Calculated properties

initially bare Al(110), then modified (added Br: 2.2 per nm²), recoil ejection of AlBr from the surface, kick along the outward normal to the group AlBr as a whole, which has 7 Al-Al bonds to the surface and whose Al lies 2.31 Å below the highest atom, 0.90 nm² cell at 0 K
functional: PBEsol on r2SCAN geometries
remark: the same calculation in r2SCAN missed its lab check on differences between elements' cohesive energies
frozen-atom removal energy (to take neutral AlBr far away with every atom frozen): 2.52 eV

initially bare TiN(111), ending in Ti, then modified (N replaced by 3 Cl: 1.1 per nm²), recoil ejection of Cl from the surface, outermost surface Cl, 3-fold coordinated to Ti, kicked straight out along the normal, lateral cell area 0.93 nm², 0 K
functional: r2SCAN+rVV10 on r2SCAN geometries
remark: not checked against measurements
frozen-atom removal energy (to take neutral Cl far away with every atom frozen): 5.19 eV

GaN(0001), with three Cl for every four top Ga atoms, recoil ejection of GaCl from the surface, kick along the outward normal to the group GaCl as a whole with ligands that it shared with its neighbours, which has 3 Ga-N, 1 Ga-Cl and 1 Cl-Ga bonds to the surface and whose Ga lies 2.12 Å below the highest atom, 1.05 nm² cell at 0 K
functional: HSE06 on r2SCAN geometries
remark: not checked against measurements
frozen-atom removal energy (to take neutral GaCl far away with every atom frozen): 7.65 eV

fluorinated monoclinic HfO₂(1̄11) at a coverage of 18.3 F nm⁻², recoil ejection of O from the surface, kick 50° from the outward normal at a random open azimuth to the O atom with 3 O-Hf bonds to the surface, 1.84 Å below the highest atom, 1.31 nm² cell at 0 K
functional: PBEsol on r2SCAN geometries
remark: not checked against measurements
frozen-atom removal energy (to take neutral O far away with every atom frozen): 10.17 eV

(2×1)-reconstructed germanium (100) surface with one chlorine atom bonded to each dimer atom, recoil ejection of Cl from the surface, PKA: outermost Cl, Cl-Ge bonds to the surface: 1, polar angle 25° from the outward normal, random unblocked azimuth, 1.28 nm² cell, 0 K
functional: r2SCAN
remark: this method missed its lab check on differences between elements' cohesive energies
frozen-atom removal energy (to take neutral Cl far away with every atom frozen): 3.52 eV

bromine-modified silicon (100) (starting surface: clean, p(2×2) asymmetric dimers, amount added: 8.5 atoms/nm²), recoil ejection of SiBr3 from the surface, whole SiBr₃ group kicked along the outward surface normal, 1 Si–Si bond to the surface, group's Si atom 1.48 Å below the topmost atom, 1.18 nm² cell, 0 K
functional: RPBE on r2SCAN geometries
remark: the same calculation in r2SCAN missed its lab check on differences between elements' cohesive energies
frozen-atom removal energy (to take neutral SiBr3 far away with every atom frozen): 1.49 eV

amorphous SiO2 with 2.1 OSiMe3 and 2.1 OH per nm², recoil ejection of H from the surface, kick along the outward normal to the H atom, which has 1 H-O bond to the surface and lies 3.80 Å below the highest atom, 1.45 nm² cell at 0 K
functional: RPBE on r2SCAN geometries
remark: not checked against measurements; a learned potential made the glass
frozen-atom removal energy (to take neutral H far away with every atom frozen): 5.24 eV

AlN(10-10), with one NH2 on each top Al and one H on each top N, recoil ejection of Al(NH2) from the surface, kick along the outward normal to the group Al(NH2) as a whole, which has 3 Al-N bonds to the surface and whose Al lies 2.49 Å below the highest atom, 0.93 nm² cell at 0 K
functional: r2SCAN+rVV10 on r2SCAN geometries
remark: not checked against measurements
frozen-atom removal energy (to take neutral Al(NH2) far away with every atom frozen): 9.95 eV